First-principles data

- amorphous SiO2 with 4.1 OH per nm², reaction O-H* + Ru(PhEt)(Et-chd) → O-Ru(PhEt)(Et-chd·H)* (Ru(PhEt)(Et-chd) = (1-ethyl-1,4-cyclohexadiene)(ethylbenzene)ruthenium) at a full inhibitor layer of trimethoxy(propyl)silane (bound by Si(nPr)(OMe)3 + H* → SiC5H13O2* + CH4O; 2.8 per nm²), 1.45 nm² cell, gas at 10 Pa: transition-state theory on optB88-vdW//r²SCAN+rVV10 (remark: not checked against measurements; a structure isn't fully relaxed; from a constrained structure, not a true saddle; one patch of a glass that a learned potential made; the slab has a lower form; with estimated vibrations) log10 of the surface reaction rate constant relative to the adsorbed state, k in s⁻¹, T = 250 °C -48.3